Simulation summary

According to r2SCAN+rVV10, Au5Ag2 in R-3m (+1.5% biaxial strain in the (0001) plane, other dimensions held) has a density of states within about 0.2 eV of the Fermi level of 0.278 states/eV per atom. At the DFT-PBEsol level, LiInOTe in Pmm2 (remark: without LO-TO splitting) shows a top optical phonon of 431 cm-1. According to MACE-MPA-0 (machine-learned potential), TiCoCu2 in Pmmm, #47 (+0.75% uniaxial deformation along [100]) has a volume of 12.8 Å³/atom. According to PET-OMAD-S (machine-learned potential), SnMgO2 in P21/m, #11 ((001) in-plane biaxial strain of -1.5%, no out-of-plane cell relaxation) has an energy relative to the unstrained cell of 1.547 meV/atom and a mean in-plane stress, positive in tension of -1.111 GPa.